Simulation summary

the gas-phase reaction Si5H12 + H2O → Si(SiH3)3(OH) + SiH4 / r2SCAN-D4//PBE0-D3(BJ) (remark: not checked against measurements; the barrier from the reactants' complex may be much higher) / enthalpy of activation at 298 K (one step, relative to separated reactants) 164.5 kJ mol⁻¹
tellurium-doped Si₃Ge (P-4m2) containing 7.5×10²⁰ cm⁻³ of substitutional Te_Ge (6.25% of that sublattice), ordered alloy, neutral dopants in a periodic supercell, undoped r2SCAN lattice parameters, without SOC / HSE06 on r2SCAN geometries (remark: not checked against measurements) / energy shift on doping of the lowest component of the split conduction band minimum -0.416 eV / unfolding weight of the lowest-energy CBM sublevel 79 % / doping-induced shift of the second-lowest level of the split conduction band edge 0.205 eV / unfolded spectral weight of the second-lowest component of the split conduction band minimum 16 %
B1-phase GaN with Zn occupying 12.5% and Mo occupying 4.17% of cation sites, unstressed, disorder represented by a single Ga₄₀Zn₆Mo₂N₄₈ quasirandom cell / HSE06 on r2SCAN+rVV10 geometries (remark: the same calculation in r2SCAN+rVV10 missed its lab check) / energy relative to the wurtzite phase 799.8 meV per formula unit
mono-Cl-terminated Si(100)-(2×1) (one Cl bonded to each dimer atom), etch step Cl(g) → Cl (on its neighbour Si), with the surface's Ge-Si (the named bond) parted (the first reaction of Cl• near the Ge-Si dimer bond of (*Si)2(*SiCl)GeCl; Ge in place of the reacting Si atom), 1.18 nm² surface cell / r2SCAN+rVV10 (remark: this method missed its lab check on barriers; another bond may react more easily; its electronic state is in doubt; semilocal DFT tends to lower or remove radicals' barriers; the etchant has already bound at the start; the path was followed in a higher electronic state; the saddle may be that of another motion; without the halogen atom's spin-orbit coupling) / ΔE_TS (relative to the separated reactants) -1.04 eV
an O vacancy with added NH near the interface of Si4O5N2 on Si(001), 0.3 Å into the amorphous Si4O5N2 from interface 1 / hybrid DFT (HSE06) (remark: one site in one model; not checked against measurements) / E_bind (>0 = bound) relative to free NH•, charge 0 before and after 5.60 eV / binding energy (positive if bound) relative to a free NH radical (Fermi level at the VBM of Si) 5.60 eV / binding energy (positive if bound) relative to a free NH radical (Fermi level at mid-gap of Si) 5.60 eV / binding energy (positive if bound) relative to a free NH radical (Fermi level at the CBM of Si) 5.60 eV
aqueous conversion of [VOCl2(H2O)3] (distorted octahedral, doublet) to [VOCl2(H2O)2] (square pyramidal, doublet), balanced with H2O(l) / r2SCAN-D4/SMD//B3LYP-D4 with no outer waters (remark: not checked against measurements) / ΔG°(25 °C) 0.6 kJ mol⁻¹
decomposition of the NO adsorbate to N and O adatoms on nickel (111) / harmonic transition-state theory on rev-vdW-DF2 (remark: this method missed its lab check on barriers) / log10(k_1/s⁻¹), forward step, T = 200 °C -0.9 / log10(k_1/s⁻¹), forward step, T = 300 °C 1.5 / log10(k_1/s⁻¹), forward step, T = 400 °C 3.2 / log10 k_b (s⁻¹ per site, unit coverages) at 300 °C -6.9
diffusion of the Si self-interstitial along the coincidence interface of tetragonal WSi2(110) with Ta-terminated WC-type TaN(0001), 4:9 coincidence cell, rotation angle 0.2°, TaN strained by 3.1% and 2.3% / DFT (r2SCAN) (remark: this method missed its lab check; an idealized interface) / migration energy along [1̄11] 1.15 eV / in-plane migration barrier perpendicular to [1̄11] 1.15 eV / excess migration barrier over bulk for the easiest direction 0.70 eV / migration barrier in the easiest direction minus the bulk's, plus the segregation energy -2.71 eV
HfO₂:Ti (Pca2₁, Ti on 6.25% of cation sites), (111) film with ε_xx = ε_yy = -1% in the film plane, one quasirandom Hf₃₀Ti₂O₆₄ supercell, monodomain, index 1 for the long axis, index 3 for the polarization direction relative to fluorite / DFT (PBEsol) (remark: not checked against measurements) / effective piezoelectric coefficient d33,f of a clamped film along the film normal -1.55 pm/V
Mo [Im3̄m], freestanding 1.12 nm thick membrane with (110) surface orientation, made, 5 atomic planes, ordered array of 7.1 F adatoms per nm² on the upper surface / DFT (r2SCAN) (remark: this method missed its lab check on elements' work functions) / (Φ_top + Φ_bottom)/2 4.87 eV
gas-phase dissociative electron attachment e⁻ + SiEt3Cl → SiEt3⁻ + Cl / PBE0-D3(BJ)//ωB97X-D3(BJ) (remark: not checked against measurements) / thermochemical threshold E_th(0 K) 4.12 eV
amorphous Si₃N₄ film surface with NH₂ and NH site densities of 4.3 and 4.3 nm⁻², respectively, reaction C6H4N3* + H* → benzotriazole at a full inhibitor layer of benzotriazole (bound by benzotriazole + NH2* → C6H4N3* + NH3; 3.4 per nm²), 1.16 nm² supercell / HSE06-D3(BJ)//r2SCAN+rVV10 (remark: r2SCAN+rVV10 missed its lab check on layers' densities and losses; its edge-sharing tetrahedra may be unusually reactive; one patch of a glass that a learned potential made; the slab has a lower form) / ΔE_rxn to the adsorbed products 3.39 eV / ΔE_rxn to the separated products 3.89 eV / desorption energy of the gaseous by-product 0.51 eV
gas-phase reaction SnCl3(OEt) → SnCl3(OH) + C2H4 / CCSD(T)//PBE0-D3(BJ) (remark: not checked against measurements) / enthalpy of reaction at 298 K 55.8 kJ mol⁻¹
heavily doped Ge (Fd-3m) with B substituting for 1.56% of the host atoms (6.8×10²⁰ cm⁻³), periodically doped with neutral impurities, r2SCAN cell parameters from before doping, excluding SOC, CB edge read at the L point / HSE06 on r2SCAN geometries (remark: not checked against measurements) / conduction valley offset ΔE_Γ from the band edge (undoped host) -0.042 eV / conduction valley shift (E_Γ − E_c)_doped − (E_Γ − E_c)_undoped -0.005 eV / energy of the Δ valley (0.81 of the way from Γ to X) above the conduction band minimum in the undoped host 0.322 eV / doped-minus-undoped energy of the conduction valley at fraction 0.81 along Γ–X, each referenced to its own band edge 0.013 eV
o-HfO₂ [Pca2₁], hafnium–oxygen divacancy, charge -3, spin 1/2, on the O site with 3 Hf at a mean 2.10 Å, about C1 symmetry, nucleus: O with 4 Hf at 2.07 to 2.25 Å, 5.41 Å from the atom with the most spin / r2SCAN on HSE06 geometries (remark: the electron may be partly the host's own) / ¹⁷O C_Q -1.27 MHz / site spin magnetisation (Voronoi-cell integration) 0.015 electrons
wurtzite AlN:O with 6.25% anion-site substitution and 2.08% of cation sites vacant for charge compensation, no applied stress or strain, modeled with an Al₄₇N₄₅O₃ cell / DFT-LDA / longitudinal wave velocity along the c axis at constant electric displacement 10.74 km s⁻¹
Mo segregated to the Σ11 (113)[11̄0] symmetric tilt GB in face-centred cubic Cu, taking the place of copper atoms, 1.18 solute atoms per square nanometre / PBEsol + Landauer transport (remark: the same calculation in r2SCAN missed its lab check on pure metals' clean boundaries; what a magnetic solute adds depends strongly on the functional; the functionals differ on the solute's moment; may not be converged; its magnetic state is unsure) / specific resistance for spin-up electrons 0.910 fΩ m² / spin-down RA product 0.910 fΩ m²
Si(001)-2×1 with H termination, reaction SnCl2(g) + H* → SnHCl2* (insertion in a surface bond) at a surface Ge atom next to Ge, 2.36 nm² supercell / transition-state theory on rev-vdW-DF2//r2SCAN+rVV10 (remark: not checked against measurements) / decadic logarithm of the rate of passage over the barrier (s⁻¹ per empty site) starting from gas at 1 Torr and 400 °C -4.5 / decadic logarithm of the rate of passage over the barrier (s⁻¹ per empty site) starting from gas at 1 Torr and 600 °C -3.0 / decadic logarithm of the rate of passage over the barrier (s⁻¹ per empty site) starting from gas at 1 Torr and 800 °C -2.1 / decadic logarithm of the rate of passage over the barrier (s⁻¹ per empty site) starting from gas at 1 Torr and 1000 °C -1.4 / common logarithm of the rate coefficient in s⁻¹ for reaction from the adsorbed state at T = 400 °C 2.9 / common logarithm of the rate coefficient in s⁻¹ for reaction from the adsorbed state at T = 600 °C 5.2
antipolar orthorhombic Pbca HfO₂ with a strontium cation fraction of 3.12% and a compensating oxygen-vacancy concentration of 1.56% of O sites, epitaxial constraint: polar phase (111), biaxial strain -1%, orientation of lowest energy for this phase, 1 SQS, Hf₃₁SrO₆₃ / r2SCAN+rVV10 / cell volume normalised by the number of cation sites 32.90 Å^3 / mean biaxial stress (tension positive) -2.9 GPa
aqueous reaction Si(CH3)3(NHSi(NH2)3) + H3PO4 → Si(CH3)3(NH2) + Si(NH2)3(OP(O)(OH)2), purely implicit solvation in pure water, undissociated molecules at 1 M / PBE0-D3(BJ)/SMD//B3LYP-D4 (remark: checked against only a few measurements) / change in Gibbs energy on reaction at 25 °C -78.4 kJ mol⁻¹
gas-phase dissociation MoCp(OH)2 → MoCp(OH) + OH / ωB97M-V//ωB97X-D3(BJ) (remark: not checked against measurements; a ground state's spin is unsure) / bond dissociation energy (BDE) at 0 K 3.77 eV
gas-phase reaction Sb(NHtBu)3 → Sb(NH2)(NHtBu)2 + Me2C=CH2 / ωB97M(2)//PBE0-D3(BJ) (remark: not checked against measurements) / enthalpy of reaction at 298 K 65.8 kJ mol⁻¹
Al-terminated θ-CuAl2(110) / 4 atomic planes of bcc Mo(110) / Al-terminated θ-CuAl2(110) junction, bottom-up layer order, 5:15:5 surface meshes in the common cell, largest strain 3.6%, in-plane misorientation of close-packed rows 2° between layers 1 and 2 and 2° between layers 2 and 3 / PBEsol + Landauer transport (remark: the same calculation in r2SCAN missed its lab check on sharp joins of pure metals; an idealized interface; may not be converged) / area-specific resistance 1.61 fΩ m² / mean electron reflection probability 59.5 % / Landauer conductance divided by cross-sectional area 0.3688 ×10¹⁵ S/m²
hydroxylated m-ZrO₂(1̄11), bridging OH coverage 4.5 nm⁻², reaction Zr(NMe2)4 → Zr(NMe2)3* + NMe2* (Zr(NMe2)4 = tetrakis(dimethylamido)zirconium) at a full inhibitor layer of (dimethylamino)trimethylsilane (bound by SiMe3(NMe2) + H* → SiC3H9* + C2H7N; 3.0 per nm²), at a gas pressure of 10 Pa, in a 1.33 nm² simulation cell / transition-state theory on optB88-vdW//r2SCAN+rVV10 (remark: not checked against measurements; a higher saddle may lie on the way; from a constrained structure, not a true saddle; other bonds change too; with estimated vibrations) / log10 of the rate constant of the reverse reaction in s⁻¹ at 250 °C -4.4
amorphous 1:1:4 indium-gallium-zinc oxide, O atom (bonded to 2 In and 1 Zn; 2.56 Å from the defect) at an O vacancy holding one H (charge -1; as H on metal; the missing O was bonded to 1 In, 1 Ga and 1 Zn; nearest metals Ga at 2.0 Å, In at 2.1 Å, Zn at 2.4 Å, In at 3.2 Å and Zn at 3.5 Å) / DFT (r2SCAN) (remark: such values missed their lab check; a learned potential made the glass; it may ionize in a larger cell; metals trap two of the electrons, and in HSE06 such forms are almost never as stable as charge +1) / electric quadrupole coupling constant C_Q of the O-17 nucleus 4.25 MHz / asymmetry η_Q of the quadrupole coupling tensor 0.48
a-Al₂O₃ with a surface OH coverage of 7.2 per nm², reaction [C6H6N]* + Mo(PhEt)2 → [C6H6N]Mo(PhEt)* + PhEt (Mo(PhEt)2 = bis(ethylbenzene)molybdenum) at a full inhibitor layer of aniline (bound by aniline + OH* → C6H6N* + H2O; 4.5 per nm²), at a gas pressure of 10 Pa, in a 1.11 nm² simulation cell / transition-state theory on optB88-vdW//r2SCAN+rVV10 (remark: not checked against measurements; crowded by its periodic images; from a constrained structure, not a true saddle; one patch of a glass that a learned potential made; the slab has a lower form; with estimated vibrations) / activation energy for reaction out of the adsorbed state from the Arrhenius equation at 250 °C 4.20 eV / log10[k(250 °C)/s⁻¹] for the adsorbed precursor state reacting -28.2
O₂_Se defect in free-standing single-layer 2H-MoSe₂ / r2SCAN+rVV10 with spin–orbit coupling (remark: such values missed their lab check) / (0/+1) CTL above the VBM -0.35 eV / (0/+1) CTL below the CBM 1.81 eV / (+1/0) transition level referenced to vacuum -5.83 eV / (-1/0) CTL above the VBM 1.68 eV / (-1/0) CTL below the CBM -0.22 eV / (0/-1) transition level referenced to vacuum -3.80 eV
Ni(iPr-dad)2 adsorbed on Al/Ni-terminated NiAl(110) precovered with 12.2 Al per nm², 1.64 nm² cell, iPr-dad: 1,4-diisopropyl-1,4-diazabutadiene / rev-vdW-DF2 / Bader net charge Q_ads -0.26 e / work function shift upon adsorption -1.06 eV / highest harmonic wavenumber of the adsorbate 3081 cm-1
gaseous AlI3⁻, doublet, anion of: aluminium triiodide / ωB97X-D3(BJ) / ZPE correction 0.070 eV
reaction Ti(CH3CH(CH3)O)* → Ti* + CH3CH(CH3)O* on Al-terminated γ-TiAl(110) / harmonic transition-state theory on rev-vdW-DF2 (remark: this method missed its lab check on barriers) / log10(k_1/s⁻¹), forward step, T = 200 °C 1.7 / log10(k_1/s⁻¹), forward step, T = 300 °C 3.6 / log10(k_1/s⁻¹), forward step, T = 400 °C 5.0 / log10 k_b (s⁻¹ per site, unit coverages) at 300 °C 9.2
ZnO:In (P6₃mc) with [In] = 8.8×10²⁰ cm⁻³ (2.08% of Zn sites), neutral dopants arranged periodically, fixed undoped r2SCAN cell, without spin-orbit interaction / TASK on r2SCAN geometries (remark: the same calculation in HSE06 missed its lab check) / theoretical ΔE_g (undoped host, same electron density, jellium background) -0.045 eV / blue shift of the absorption edge of the undoped host at the same electron concentration in jellium 1.059 eV / optical mass m_opt with the donors replaced by host atoms and jellium at the same free-electron count 0.431 m_e / bare plasma frequency ω_p of the dopant-free host with equally many electrons in jellium 1.68 eV
gas-phase reaction SiHMe3 + NH3 → SiHMe2(NH2) + CH4 / transition-state theory on ωB97M(2)//PBE0-D3(BJ) (remark: not checked against measurements; the barrier from the reactants' complex may be much higher) / log10(k′/s⁻¹), with k′ the pseudo-first-order rate constant at 100 Pa co-reactant and 200 °C -20.9 / log10(k′/s⁻¹), with k′ the pseudo-first-order rate constant at 100 Pa co-reactant and 300 °C -16.8 / log10(k′/s⁻¹), with k′ the pseudo-first-order rate constant at 100 Pa co-reactant and 400 °C -13.9